Calculated properties

r2SCAN+rVV10 gives 2L-MgCl₂ (antiparallel, AbC AcB → AbC BaC sliding) (stacking sequence read from the bottom up, capital letters denote anions) (remark: not checked against measurements) a 2D elastic stiffness c11 (single layer) of 45.1 N/m and a 2D elastic stiffness c12 (single layer) of 10.5 N/m. LDA predicts that a parallel GaTe bilayer (GaSe prototype) translating from AbbA BccB to AbbA CaaC stacking (stacking sequence read from the bottom up, capital letters denote anions) (remark: not checked against measurements) has a 2D elastic stiffness c11 (single layer) of 65.7 N/m and a 2D elastic stiffness c12 (single layer) of 15.0 N/m.